## Cu2C2N3H2Cl2 (Imma)
DFT (r2SCAN) results
interband part of Im ε(ω) at a photon energy of 3 eV: 0.56
interband part of Im ε(ω) at a photon energy of 5 eV: 2.5